First-principles data

| Compound | Space group | Case | Theory | Result |
|---|---|---|---|---|
| Ni₅Ge₃ | C2/c, no. 15 | -1% [001] uniaxial strain | DFT (PBEsol) | a 10.70 Å; lattice parameter b 6.670 Å; lattice constant c 6.223 Å; density 8.881 g cm⁻³; ⟨dNN⟩ 2.361 Å; shortest Ni–neighbor distance in the first coordination shell 2.331 Å |
| Ti₄Si₃Ge | P2/m, no. 10 | P = 5 GPa | DFT (PBEsol) | a 4.158 Å; lattice parameter b 3.586 Å; lattice constant c 7.510 Å; density 5.166 g cm⁻³; ⟨dNN⟩ 2.585 Å; shortest Si–neighbor distance in the first coordination shell 2.564 Å |
| Ga₂PAs | Pmn2₁, no. 31 | - | DFT (PBEsol) | a 3.925 Å; lattice parameter b 7.853 Å; lattice constant c 5.534 Å; density 4.777 g cm⁻³; ⟨dNN⟩ 2.375 Å; shortest Ga–neighbor distance in the first coordination shell 2.354 Å |
| Na₆PtV₂F₁₈ | P1, no. 1 | - | PBE+U | a 5.200 Å; lattice parameter b 9.388 Å; lattice constant c 9.410 Å |